Computed values

[dielectric-dependent PBE0] Si0.9Ga0.1O1.67N0.19–ML MoTe2 interface (remark: a learned potential made the glass; this method failed its lab check): computed band-gap energy of the gate insulator = 8.167 eV
[dielectric-dependent PBE0] Y0.8Zr0.2O0.97N0.42–GaN interface (remark: a learned potential made the glass): computed band-gap energy of the gate insulator = 3.778 eV
[dielectric-dependent PBE0] Y0.8Mg0.2O1.4–GaN interface (remark: a learned potential made the glass): computed band-gap energy of the gate insulator = 5.812 eV
[dielectric-dependent PBE0] Hf0.3Ge0.7O2–GaN interface (remark: a learned potential made the glass): computed band-gap energy of the gate insulator = 6.586 eV
[dielectric-dependent PBE0] amorphous La0.6Y0.4O1.5 on 4H-SiC (remark: a learned potential made the glass): computed band-gap energy of the gate insulator = 5.298 eV
[dielectric-dependent PBE0] Zn0.1Mg0.9O–4H-SiC interface (remark: a learned potential made the glass): computed band-gap energy of the gate insulator = 5.304 eV
[dielectric-dependent PBE0] BeO–4H-SiC interface (remark: a learned potential made the glass): computed band-gap energy of the gate insulator = 8.334 eV
[dielectric-dependent PBE0] Al0.9Ga0.1O0.91N0.39–GaN interface (remark: a learned potential made the glass): computed band-gap energy of the gate insulator = 5.119 eV
[dielectric-dependent PBE0] HfTiO4–InAlAs2 interface (remark: a learned potential made the glass; this method failed its lab check): computed band-gap energy of the gate insulator = 5.130 eV
[dielectric-dependent PBE0] Al0.5Ga0.5O1.29N0.14–Si interface (remark: a learned potential made the glass; this method failed its lab check): computed band-gap energy of the gate insulator = 5.318 eV
[dielectric-dependent PBE0] Zr0.7Y0.3O1.85–Si interface (remark: a learned potential made the glass; this method failed its lab check): computed band-gap energy of the gate insulator = 5.778 eV
[dielectric-dependent PBE0] amorphous Sc0.8Sm0.2O0.91N0.39 on 4H-SiC (remark: a learned potential made the glass; 4f levels left out): computed band-gap energy of the gate insulator = 3.813 eV
[dielectric-dependent PBE0] amorphous Hf0.8Sc0.2O1.9 on 4H-SiC (remark: a learned potential made the glass): computed band-gap energy of the gate insulator = 6.232 eV
[dielectric-dependent PBE0] Ga0.8Zr0.2O1.6–GaN interface (remark: a learned potential made the glass): computed band-gap energy of the gate insulator = 5.125 eV
[dielectric-dependent PBE0] AlN0.78O0.33–Si interface (remark: a learned potential made the glass; this method failed its lab check): computed band-gap energy of the gate insulator = 4.364 eV
[dielectric-dependent PBE0] Si0.4Ge0.6O2–Si interface (remark: a learned potential made the glass; this method failed its lab check): computed band-gap energy of the gate insulator = 7.801 eV
[dielectric-dependent PBE0] Tb0.7Zr0.3O1.65–GaAs interface (remark: a learned potential made the glass; this method failed its lab check; 4f levels left out): computed band-gap energy of the gate insulator = 5.709 eV
[dielectric-dependent PBE0] amorphous Y2O3 on GaAs (remark: a learned potential made the glass; this method failed its lab check): computed band-gap energy of the gate insulator = 5.464 eV
[dielectric-dependent PBE0] Si0.5Sr0.5O1.09N0.27–GaN interface (remark: a learned potential made the glass): computed band-gap energy of the gate insulator = 5.595 eV
[dielectric-dependent PBE0] Zr0.3Si0.7O2–Si interface (remark: a learned potential made the glass; this method failed its lab check): computed band-gap energy of the gate insulator = 8.192 eV
[dielectric-dependent PBE0] Ca0.9Sc0.1O1.05–4H-SiC interface (remark: a learned potential made the glass): computed band-gap energy of the gate insulator = 4.971 eV
[dielectric-dependent PBE0] Ga0.7Al0.3O0.91N0.39–GaN interface (remark: a learned potential made the glass): computed band-gap energy of the gate insulator = 4.031 eV
[dielectric-dependent PBE0] Sc2Si2O7–GaAs interface (remark: a learned potential made the glass; this method failed its lab check): computed band-gap energy of the gate insulator = 7.460 eV
[dielectric-dependent PBE0] amorphous Hf0.7Zr0.3O1.45N0.36 on GaN (remark: a learned potential made the glass): computed band-gap energy of the gate insulator = 4.464 eV
[dielectric-dependent PBE0] B0.6Ge0.4O1.7–GaN interface (remark: a learned potential made the glass): computed band-gap energy of the gate insulator = 8.541 eV
[dielectric-dependent PBE0] Nb0.7Y0.3O1.34N0.57–Si interface (remark: a learned potential made the glass; this method failed its lab check): computed band-gap energy of the gate insulator = 3.672 eV
[dielectric-dependent PBE0] Hf0.7Ti0.3O1.45N0.36–ML WSe2 interface (remark: a learned potential made the glass; this method failed its lab check): computed band-gap energy of the gate insulator = 4.096 eV
[dielectric-dependent PBE0] AlGaO3–4H-SiC interface (remark: a learned potential made the glass): computed band-gap energy of the gate insulator = 5.827 eV
[dielectric-dependent PBE0] amorphous Si1O1.45N0.36 on 3C-SiC (remark: a learned potential made the glass; this method failed its lab check): computed band-gap energy of the gate insulator = 7.395 eV
[dielectric-dependent PBE0] Sn0.7Al0.3O1.85–Si interface (remark: a learned potential made the glass; this method failed its lab check): computed band-gap energy of the gate insulator = 3.742 eV
[dielectric-dependent PBE0] Nb0.8Ti0.2O1.46N0.63–4H-SiC interface (remark: a learned potential made the glass): computed band-gap energy of the gate insulator = 3.298 eV
[dielectric-dependent PBE0] Hf0.6La0.4O1.54N0.17–GaAs interface (remark: a learned potential made the glass; this method failed its lab check): computed band-gap energy of the gate insulator = 4.841 eV